DFT results

With r2SCAN on HSE06 geometries, we obtain for the $\mathrm{Fe_{Hf}}$ defect in baddeleyite-type HfO$_{2}$ (charge state -1, total spin 5/2, approximate point group C1) an integrated spin density summed over all Fe sites of 4.20 electrons, an integrated spin density summed over all Hf sites of 0.04 electrons and an integrated spin density summed over all O sites of 0.77 electrons.

Calculations on Fe on Ti's site in anatase TiO2 (I41/amd) (charge -2, spin 2, about D2d symmetry) with r2SCAN on HSE06 geometries yield an integrated spin density summed over all Fe sites of 3.91 electrons, an integrated spin density summed over all O sites of 0.49 electrons and an integrated spin density summed over all Ti sites of -0.40 electrons.

Calculations on the $\mathrm{Ga_{Si}}$-$\mathrm{Fe_{i}}$ associate in Si (charge state +1, S = 2, approximately Cs symmetry) with HSE06 yield an integrated spin density summed over all Fe sites of 3.18 electrons, an integrated spin density summed over all Ga sites of 0.08 electrons and an integrated spin density summed over all Si sites of 0.75 electrons.